Simulation summary

r²SCAN gives an In atom (neighbours O at 2.03, 2.04, 2.07 and 2.25 Å; nearest metal Ga at 3.25 Å) in low-density a-InGaZnO4 (ρ = 4.75 g/cm³) (quenched sample no. 3, free of defects) (remark: not checked against measurements; a learned potential made the glass) an initial-state In 1s binding-energy shift (relative to its element's mean in the defect-free film) of 0.42 eV.